Computed values

scalar-relativistic LDA gives the Cr–Kr pair (neutral atoms, isolated) (vs. Ecm, classical scattering on the repulsive part of V(r), lowest state found) (remark: not checked against measurements) a transport cross section at 100 eV of 3.98 Å², a transport cross section at 300 eV of 2.42 Å², a transport cross section at 1000 eV of 1.27 Å² and a transport cross section at 3000 eV of 0.624 Å².

ωB97M-V//ωB97X-D3(BJ) gives the gas-phase dissociative ionization e⁻ + SiH2(OH)2 → SiH(OH)2 + H⁺ + 2 e⁻ (remark: not checked against measurements) a thermochemical onset at 0 K of 17.50 eV.

scalar-relativistic r²SCAN gives the Cr–Sb pair (neutral atoms, isolated) (spin-polarized (unrestricted), lowest state found) an expectation value of S² at a separation of 0.7 Å of 0.78, an expectation value of S² at a separation of 0.8 Å of 0.76, an expectation value of S² at a separation of 0.9 Å of 0.86, an expectation value of S² at a separation of 1 Å of 1.13, an expectation value of S² at a separation of 1.1 Å of 1.16 and an expectation value of S² at a separation of 1.2 Å of 8.77.

r²SCAN+rVV10 predicts that a Si atom (bonded to H and 3 Cl, and to N of the surface) of intact adsorbed SiHCl3 on Si(100)-(2×1), with one NH2 and one H on each dimer, and every NH2 on the same side of the row (coverage 0.85 per nm²) has a Si–H bond length of 1.48 Å, a smallest bonded Si–Cl distance of 2.07 Å, a d_max(Si–Cl) of 2.16 Å, a r(Si_ads–N_surf) of 2.06 Å and a height above the topmost non-hydrogen atom of the adsorbate-free surface of 1.3 Å.

r²SCAN+rVV10 predicts that a free-standing (100) film of 2 cation layers cut from polar orthorhombic (Pca21) ZrO2 (polar axis c, in-plane lattice relaxed, with areas as cut, bare) (remark: not checked against measurements; the film left that phase as it relaxed, and what it became depends on the search) has a cation sublattice layer spacing L1–L2 (L1 at the surface, both faces averaged) of 2.413 Å.

r²SCAN+rVV10 predicts that strontium-doped ZrO2, monoclinic P21/c polymorph, 3.12% cation-site substitution, 1.56% of O sites vacant as compensation (coherent with the (001) plane of the polar phase at -1% biaxial strain, in its own most stable orientation, one SQS supercell (Zr31SrO63)) has an ECN(Sr) of 5.6, a mean interatomic distance from Sr to its bonded neighbors of 2.394 Å, an ECN(Zr) of 6.6, a mean interatomic distance from Zr to its bonded neighbors of 2.129 Å, an ECN(O) of 3.4 and a mean interatomic distance from O to its bonded neighbors of 2.131 Å.

r²SCAN+rVV10 gives polar orthorhombic (Pca21) ZrO2 with La on 6.25% of the cation sites and compensating vacancies on 1.56% of the O sites ((001) film at -3% biaxial strain, one quasi-random Zr30La2O63 cell, single domain, axis 1 the long one and 3 along the polarization as counted from fluorite) a clamped-ion component C33 of the elastic tensor of 427 GPa.

r²SCAN predicts that an O atom (bonded to 1 In and 2 Ga; 3.00 Å from the defect) at an O vacancy holding one H (charge -1; as H on metal; the missing O was bonded to 2 Ga and 1 Zn; nearest metals Ga at 1.4 Å, Ga at 1.4 Å, Zn at 1.9 Å, Ga at 3.8 Å and In at 3.8 Å) in InGaZnO4 (amorphous, low density, 5.24 g/cm³) (remark: not checked against measurements; a learned potential made the glass; metals trap two of the electrons, and in HSE06 such forms are almost never as stable as charge +1; without the cell's charged background, about 0.2 eV higher per unit of positive charge; with the core hole its sign may differ) has an initial-state chemical shift of the O 1s binding energy from its mean in the defect-free film of 0.17 eV and an O 1s BE shift (initial state only, same atom, defective minus pristine) of 0.05 eV.

DD-PBE0 gives an O vacancy in amorphous In-Zn oxide (In:Zn = 1:5) (150-atom sample no. 4) (remark: a learned potential made the glass; not checked against measurements; the highest saddle's energy is only estimated) an Em (long-range, from the deepest site), q = +2 of 1.21 eV.

r²SCAN+rVV10//rev-vdW-DF2 predicts that the (110) surface of ScSi (Cmcm) (outer planes as cut: Sc/Si/Si/Sc at depths of 0.0/1.0/1.6/2.7 Å, axes: 4.0 × 9.9 × 3.7 Å) (remark: not checked against measurements) has a surface energy σ of 2.11 J/m^2.

ωB97M-V//ωB97X-D3(BJ) predicts that the gas-phase dissociative electron attachment e⁻ + AlMe2(O2CH) → AlMe(O2CH)⁻ (rearranged) + CH3 (remark: not checked against measurements) has a thermochemical onset at 0 K of 2.61 eV.

r²SCAN+rVV10//PBE0-D3(BJ) predicts that the gas-phase reaction Al(EtCp)(CH3)2 → Al(EtCp) + C2H6 (remark: not checked against measurements) has a molar reaction enthalpy at 298 K of 69.2 kJ/mol.